{"compound": "W at the coincidence interface of Rh(111) with N-terminated WC-type TaN(0001)", "system": "one solute atom per 1.00 nm², matched at 16:13 surface cells, rotated by 13.9°, TaN strained by 1.5% and 1.5%", "method": "r2SCAN", "remark": "not checked against measurements; an idealized interface, with no sites tried inside the TaN; the host has moments that may be an artifact; may not be fully relaxed; the fracture surfaces are metastable", "free-surface segregation energy from a substitutional site in bulk Rh (negative if bound) (solute on the Rh fracture surface) [eV]": -0.31}